r²SCAN+rVV10//rev-vdW-DF2 predicts that the reaction Mo(CH2CHCH2)* → Mo* + CH2CHCH2* on Mo(110) (remark: the same calculation in rev-vdW-DF2 missed its lab check) has an activation barrier from the adsorbed reactant of 0.53 eV.

rev-vdW-DF2 predicts that an ordered monolayer of the alkyne C10H18 (R-C≡CH → RCC* + ½ H2, R = octyl) on bare (0001)-oriented cobalt surface (areal density 5.44 nm⁻², 2-molecule supercell) (remark: not checked against measurements; uncertain by about 0.2 μB) has a change in the ferromagnetic slab's spin moment on coating of -1.6 μB per molecule.

r²SCAN + transition-state theory predicts that a-In-Ga-Zn-O (In:Ga:Zn = 5:1:6) containing an H_i defect (162-atom model no. 3) (remark: a learned potential made the glass; not checked against measurements) has a ratio of the proton's diffusivity to the deuteron's (at 100 °C) of 1.7, a ratio of the proton's diffusivity to the deuteron's (at 200 °C) of 1.6, a ratio of the proton's diffusivity to the deuteron's (at 300 °C) of 1.5 and a ratio of the proton's diffusivity to the deuteron's (at 400 °C) of 1.5.

DLPNO-CCSD(T)/CBS//B3LYP-D4 plus ωB97M-V/SMD solvation with no outer waters and a literature proton hydration energy gives the aqueous equilibrium [CdF(H2O)5]⁺ ⇌ [CdF(OH)(H2O)3] + H2O + H⁺ (remark: the same calculation in ωB97M-V/SMD missed its lab check; the method's mean absolute error on like measurements is 4.4 log units; a structure keeps a stray imaginary mode) a pKa at 25 °C of 10.8.

harmonic transition-state theory on RPBE//rev-vdW-DF2 gives the reaction Al(N(CH3)2)3* → Al(N(CH3)2)2* + N(CH3)2* on Al-terminated Al3Ti(110) (remark: the saddle has no imaginary mode on a rigid slab; the barrier may be too low, as DFT didn't follow the whole path) a log10 of the forward rate constant in s⁻¹ (200 °C) of 6.3, a log10 of the forward rate constant in s⁻¹ (300 °C) of 7.4, a log10 of the forward rate constant in s⁻¹ (400 °C) of 8.3, a log10 of the backward rate constant in s⁻¹ (300 °C, per site at unit coverages) of 2.0 and a log10 of the reaction probability per collision from the gas (300 °C) of -4.8.

LDA on r²SCAN+rVV10 geometries predicts that a free-standing α-Ga₂O₃(0001) slab (corundum, R3̄c) with 6 cation layers (hkl in the 5.0 × 5.0 × 13.4 Å cell setting, 2 H₂O/22 Å² adsorbed on each face) (remark: not checked against measurements; some molecules are loosely bound and turn easily; sensitive to the arrangement of H) has a magnitude of the difference between its faces' vacuum levels of 0.00 eV.

r2SCAN gives an O atom (bonded to 3 In and 1 Ga; 3.36 Å from the defect) at interstitial H (charge +1; as a hydroxyl; nearest metals In at 2.4 Å, In at 2.8 Å, Zn at 2.8 Å, In at 2.8 Å and In at 2.9 Å) in amorphous oxide with a metal composition of In:Ga:Zn = 3:1:1 (remark: such values missed their lab check; a learned potential made the glass) a quadrupole coupling C_Q of ¹⁷O of 1.70 MHz and a field-gradient asymmetry η of 0.76.

PBE0-D3(BJ) gives the gas-phase reaction MnI2 → MnI + I a bond dissociation enthalpy at 298 K of 310.4 kJ/mol and a reaction entropy at 298 K and 1 bar of 127 J/(mol K).